First-principles data

According to r2SCAN, CaPt₂Al₂ (001) [I4/mmm, tetragonal] (outermost layer Ca, subsurface Pt and, on the other side, outermost layer Pt, subsurface 2 Al) has a mean surface excess energy per unit area of 1.28 J m⁻² and a mean direction-averaged surface stress (tensile positive) of 0.4 N/m. According to r2SCAN, LaNiPtGa₂ (001) [P4/nmm, tetragonal] (outermost layer half a plane of La, subsurface Ga and, on the other side, outermost layer half a plane of La, subsurface Pt) has a mean surface excess energy per unit area of 1.41 J m⁻² and a mean direction-averaged surface stress (tensile positive) of 1.1 N/m. According to r2SCAN, Ni₂Zn₃Ge (110) [Fd3̄m, cubic] (outermost layer half a plane of NiZn₂, subsurface Ge and, on the other side, outermost layer half a plane of NiZn₂, subsurface Ni₂Zn₂Ge) has a mean surface excess energy per unit area of 1.51 J m⁻² and a mean direction-averaged surface stress (tensile positive) of 1.7 N/m. At the r²SCAN+rVV10 level, La₄GeSb₂Se (101̄) [P2/m, monoclinic] (outermost layer La₂GeSb, subsurface La and, on the other side, outermost layer La, subsurface SbSe) shows a mean surface excess energy per unit area of 0.72 J m⁻² and a mean direction-averaged surface stress (tensile positive) of 0.9 N/m. According to r2SCAN, Hf₂Ta₂Al₃ (0001) [P6/mmm, hexagonal] (outermost layer Ta, subsurface 2 Hf and, on the other side, outermost layer 3 Al, subsurface Ta) has a mean surface excess energy per unit area of 2.30 J m⁻² and a mean direction-averaged surface stress (tensile positive) of 2.5 N/m. According to r2SCAN, Co₄SnS₈ (111) [F4̄3m, cubic] (outermost layer Co, subsurface 3 S and, on the other side, outermost layer Sn, subsurface 3 S) has a mean surface excess energy per unit area of 0.70 J m⁻² and a mean direction-averaged surface stress (tensile positive) of -1.1 N/m. At the r2SCAN level, YScNi₂Al (101) [Imm2, orthorhombic] (outermost layer half a plane of Al, subsurface Sc and, on the other side, outermost layer half a plane of Al, subsurface Y) shows a mean surface excess energy per unit area of 1.71 J m⁻² and a mean direction-averaged surface stress (tensile positive) of 1.6 N/m. According to r2SCAN, HfFeSi₂ (011) [Immm, orthorhombic] (outermost layer half a plane of Hf, subsurface Si) has a mean surface excess energy per unit area of 2.17 J m⁻² and a mean direction-averaged surface stress (tensile positive) of 2.0 N/m. At the r2SCAN level, Ca₄Mg₃Ag (001) [P4/mmm, tetragonal] (outermost layer Ca, subsurface Mg, Ca, Mg, Ca and Ag and, on the other side, outermost layer Mg, subsurface Ca and Ag) shows a mean surface excess energy per unit area of 0.70 J m⁻² and a mean direction-averaged surface stress (tensile positive) of 0.8 N/m. According to r2SCAN, Y₄PdAg₂Ga (101̄1) [R3̄m, rhombohedral] (outermost layer Pd, subsurface Y and, on the other side, outermost layer Y, subsurface Ag, Y and Ga) has a mean surface excess energy per unit area of 1.27 J m⁻² and a mean direction-averaged surface stress (tensile positive) of 0.6 N/m. According to r2SCAN, LaCo₂As₂ (001) [I4/mmm, tetragonal] (outermost layer As, subsurface 2 Co and, on the other side, outermost layer La, subsurface As) has a mean surface excess energy per unit area of 1.05 J m⁻² and a mean direction-averaged surface stress (tensile positive) of 0.6 N/m. At the r2SCAN level, Fe₂Pd₃Au (001) [P4/mmm, tetragonal] (outermost layer Pd, subsurface Fe and, on the other side, outermost layer Au, subsurface Pd) shows a mean surface excess energy per unit area of 1.23 J m⁻² and a mean direction-averaged surface stress (tensile positive) of 2.2 N/m. According to r2SCAN, Y₆MnSi₂S₁₄ (101̄0) [P3, trigonal] (outermost layer S, subsurface S and Y) has a mean surface excess energy per unit area of 0.68 J m⁻² and a mean direction-averaged surface stress (tensile positive) of 1.3 N/m. At the r2SCAN level, the (100) surface of Co3Ga [Fm-3m] (ending in 2 Co over CoGa and, on the other side, ending in CoGa over 2 Co) shows a mean surface excess energy per unit area of 2.33 J m⁻² and a mean direction-averaged surface stress (tensile positive) of 1.8 N/m. According to r2SCAN, PdAsSe (210) [P2₁3, cubic] (outermost layer As, subsurface half a plane of Pd, Se, Se and Se and, on the other side, outermost layer Se, subsurface half a plane of Pd and As) has a mean surface excess energy per unit area of 0.72 J m⁻² and a mean direction-averaged surface stress (tensile positive) of 1.3 N/m. At the r2SCAN level, the (10-10) surface of YRu3B2 [P6/mmm] (ending in YRu over B and, on the other side, ending in B over 2 Ru) shows a mean surface excess energy per unit area of 2.35 J m⁻² and a mean direction-averaged surface stress (tensile positive) of 0.8 N/m. According to r²SCAN+rVV10, SnGeSe₂ (012) [Pmc2₁, orthorhombic] (outermost layer Se, subsurface Se and SnGe and, on the other side, outermost layer Se, subsurface Se and Sn) has a mean surface excess energy per unit area of 0.38 J m⁻² and a mean direction-averaged surface stress (tensile positive) of 0.1 N/m. At the r²SCAN+rVV10 level, YAl₃Cl₁₂ (101̄2) [P3₁12, trigonal] (outermost layer Cl, subsurface 2 Cl and, on the other side, outermost layer Cl, subsurface Cl and 2 Cl) shows a mean surface excess energy per unit area of 0.20 J m⁻², an occupied surface-state level above the bulk VBM of 1.03 eV, an unoccupied surface-state position below the conduction band edge of 0.60 eV and a mean direction-averaged surface stress (tensile positive) of 0.0 N/m. According to r2SCAN, Cr3Si-type Mo₃Al (100) (outermost layer Mo, subsurface Mo₂Al and, on the other side, outermost layer Mo₂Al, subsurface Mo) has a mean surface excess energy per unit area of 3.00 J m⁻² and a mean direction-averaged surface stress (tensile positive) of 2.5 N/m. At the r2SCAN level, DyCuSi (0001) [P6₃/mmc, hexagonal] (outermost layer Dy, subsurface CuSi and, on the other side, outermost layer CuSi, subsurface Dy) shows a mean surface excess energy per unit area of 1.87 J m⁻² and a mean direction-averaged surface stress (tensile positive) of 1.9 N/m. According to r2SCAN, the (100) surface of EuFe4P12 [Im-3] (ending in EuP4 over 4 P and, on the other side, ending in 4 P over 4 Fe) has a mean surface excess energy per unit area of 1.37 J m⁻² and a mean direction-averaged surface stress (tensile positive) of -0.1 N/m. According to r2SCAN, Ba₂LaB₁₈ (001) [P4/mmm, tetragonal] (outermost layer half a plane of Ba, subsurface B, 4 B, B and Ba and, on the other side, outermost layer half a plane of Ba, subsurface B, 4 B, B and La) has a mean surface excess energy per unit area of 2.47 J m⁻² and a mean direction-averaged surface stress (tensile positive) of 1.1 N/m. At the r2SCAN level, YTiRuSi₂ (001) [I4̄m2, tetragonal] (outermost layer half a plane of Y, subsurface Si) shows a mean surface excess energy per unit area of 2.05 J m⁻² and a mean direction-averaged surface stress (tensile positive) of 1.7 N/m. At the r2SCAN level, TaRu₃ (110) [Pm3̄m, cubic] (outermost layer TaRu, subsurface 2 Ru and, on the other side, outermost layer 2 Ru, subsurface TaRu) shows a mean surface excess energy per unit area of 2.80 J m⁻² and a mean direction-averaged surface stress (tensile positive) of 2.2 N/m. According to r²SCAN+rVV10, Sc₄SbTe₃ (001) [I4/mmm, tetragonal] (outermost layer Sc₂SbTe, subsurface Sc and, on the other side, outermost layer Sc, subsurface 2 Te) has a mean surface excess energy per unit area of 0.56 J m⁻² and a mean direction-averaged surface stress (tensile positive) of 1.9 N/m. At the r²SCAN+rVV10 level, the (01-12) surface of ScInTe2 [R3m] (ending in Te over Sc, Te and In and, on the other side, ending in In over Te) shows a mean surface excess energy per unit area of 0.51 J m⁻² and a mean direction-averaged surface stress (tensile positive) of 0.5 N/m. At the r2SCAN level, V₈Ru (110) [I4/mmm, tetragonal] (outermost layer 3 V, subsurface 3 V and, on the other side, outermost layer V₂Ru, subsurface 3 V) shows a mean surface excess energy per unit area of 2.76 J m⁻² and a mean direction-averaged surface stress (tensile positive) of 2.4 N/m. According to r2SCAN, Sc₄AgAl₃ (011) [Pmmm, orthorhombic] (outermost layer Ag (out of ScAg), subsurface ScAl and, on the other side, outermost layer Sc (out of ScAg), subsurface ScAl) has a mean surface excess energy per unit area of 1.57 J m⁻² and a mean direction-averaged surface stress (tensile positive) of 1.6 N/m. According to r2SCAN, HoCu₄Ag (111) [F4̄3m, cubic] (outermost layer 3 Cu, subsurface Ag and, on the other side, outermost layer Ho, subsurface Cu) has a mean surface excess energy per unit area of 1.54 J m⁻² and a mean direction-averaged surface stress (tensile positive) of 1.4 N/m. At the r2SCAN level, ZrNiAl-type YbPdSn (0001) (outermost layer Yb₃Pd, subsurface Pd₂Sn₃ and, on the other side, outermost layer Pd₂Sn₃, subsurface Yb₃Pd) shows a mean surface excess energy per unit area of 1.24 J m⁻² and a mean direction-averaged surface stress (tensile positive) of 1.1 N/m. At the r2SCAN level, Sr₂CuGe₂O₇ (110) [P4̄2₁m, tetragonal] (outermost layer Sr, subsurface 2 O and, on the other side, outermost layer GeO, subsurface 2 O) shows a mean surface excess energy per unit area of 0.89 J m⁻², an unoccupied surface-state position below the conduction band edge of 0.32 eV and a mean direction-averaged surface stress (tensile positive) of -0.6 N/m. According to r2SCAN, Ti₂V₂GeSi (001) [P4mm, tetragonal] (outermost layer Ti, subsurface Ge and, on the other side, outermost layer Ti, subsurface Si) has a mean surface excess energy per unit area of 2.20 J m⁻² and a mean direction-averaged surface stress (tensile positive) of -2.3 N/m.